Task: estimate the DFT-PBE result for Co substituting for Fe (6-fold site) in BaFe2HfO6 [R3] (1 in 6).
Answer: net spin moment of the cell 1.003 μB and largest spin moment on one atom 3.731 μB

Q: What does DFT-PBEsol give for Cl replacing S (site 1 of 2) in Mg₆S₂Se₃Te [P3m1] (substituted fraction x = 1/6) (remark: doubtful: the moment doesn't fit the electron count, so bands are partly filled on this k-mesh)?
A: The net spin moment of the cell is 0.778 μB and the largest spin moment on one atom is 0.022 μB.